DFT results

PBE+U predicts that BaSrHfTiO6 (Pmmm) has a volume of 13.7 Å³/atom.
r2SCAN gives TaVS5 (Pm) (remark: doubtful: it includes the strain energy of another functional's geometry) a ΔH_f of -0.60 eV/atom.
PET-OMat-S (machine-learned potential) predicts that Al2Ni2ZrHf (Amm2) (-2% biaxial strain in the (001) plane) has a ΔE vs. the undeformed cell of 8.932 meV atom⁻¹ and a mean in-plane normal stress in the tension-positive convention of -4.707 GPa.
PBE predicts that NaLuTi2O6 (Amm2) has a hole conductivity effective mass (directional harmonic mean) of 1.580 m_0.